| Compound | Space group | Case | Theory | Remark | ΔHf [eV/atom] |
|---|---|---|---|---|---|
| CuI (copper iodide) | - | sheet | PET-MAD-S 1.6+D3(BJ) (machine-learned potential) | - | -0.3 |
| orthorhombic HfTiTa2N4 | Pmm2, #25 | 1 + 1 superlattice | PET-MAD-S 1.6 (machine-learned potential) | - | -1.6 |
| triclinic InGaAl2As3Sb | P1, #1 | 1 + 1 superlattice | PBEsol+D3(BJ) | doubtful: it includes the strain energy of another functional's geometry | -0.2 |
| orthorhombic BaCaZrNbO6 | Amm2, #38 | 2 + 2 superlattice | DFT-r2SCAN | - | -3.3 |
| SnSSe | - | sheet | PET-MAD-S 1.6+D3(BJ) (machine-learned potential) | - | -0.4 |
| Ru4Zn2SnGe | P4/mmm | 3 + 3 superlattice | optB88-vdW | - | 0.1 |
| tetragonal RbLiSe | P4/nmm, #129 | - | DFT-r2SCAN | - | -1.4 |
| WS2 (tungsten disulfide) | - | sheet | r2SCAN+rVV10 | doubtful: it includes the strain energy of another functional's geometry | -0.9 |
| orthorhombic NaLiBi2Te4 | Pmma, #51 | 2 + 2 superlattice | RPBE+D3 | doubtful: it includes the strain energy of another functional's geometry | -0.5 |
| Ti4Si3Ge | Pmmm | - | DFT-PBE | doubtful: it includes the strain energy of another functional's geometry | -0.5 |
| monoclinic SnGeTe2 | Cm, #8 | - | DFT (LDA) | - | -0.2 |
| TiW2 | Fmmm | - | PET-OMat-S (machine-learned potential) | - | 0.0 |
| CoPd2Ni2 | R3m | - | DFT-PBE | doubtful: it includes the strain energy of another functional's geometry | 0.1 |
| tetragonal Ni2GaAl | P4/mmm, #123 | - | MACE-MPA-0 (machine-learned potential) | - | -0.5 |
| orthorhombic SrGaSi | Pmma, #51 | 1 + 1 superlattice | revPBE+D3(BJ) | doubtful: it includes the strain energy of another functional's geometry | -0.5 |
| orthorhombic CsRbAu2Te2 | Pmm2, #25 | 1 + 1 superlattice | DFT-PBEsol | - | -0.6 |
| SnPbSeS | P4/mmm | - | DFT-PBEsol | - | -0.5 |
| AlBSb2 | P-4m2 | - | DFT-PBE | - | 0.3 |
| In3GaTe2SeS | P3m1 | 1 + 1 superlattice | DFT-r2SCAN | doubtful: it includes the strain energy of another functional's geometry | -0.5 |
| ZrS2 (zirconium disulfide) | - | sheet | rev-vdW-DF2 | doubtful: it includes the strain energy of another functional's geometry | -1.6 |
| Ti4CoNiCu2 | P4mm | 1 + 1 superlattice | DFT-PBE | - | -0.2 |
| NbS2 (niobium disulfide) | - | sheet | SevenNet-0 (machine-learned potential) | doubtful: it includes the strain energy of another functional's geometry | -1.0 |
| trigonal TiWC | P3m1, #156 | - | BLYP | doubtful: it includes the strain energy of another functional's geometry | -0.5 |
| cubic FeW | Pm-3m, #221 | 1 + 1 superlattice | PET-OMat-S (machine-learned potential) | - | 0.2 |